Calculated properties

r2SCAN run on orthorhombic P8Ta6TiW (No. 35) finished: crystallographic density Dx = 10.49 g/cm³, formation energy with respect to competing phases = 2 meV per atom, E_coh per atom = 6.46 eV atom⁻¹, density of states at the Fermi energy = 0.05 per eV per atom
DD-r2SCANH with spin-orbit coupling run on rhombohedral Mo2Nb3O14Rb (No. 166) finished: bandgap difference (lowest direct − fundamental, DD-r2SCANH) = 0.00 eV
HSE06 run on monoclinic Ca2GeHfO6 (No. 14) finished: magnetic moment = 0.0 Bohr magnetons per atom
PBE0 run on monoclinic FO47Sn16TcZr7 (No. 8) finished: calculated band-gap energy = 3.2 eV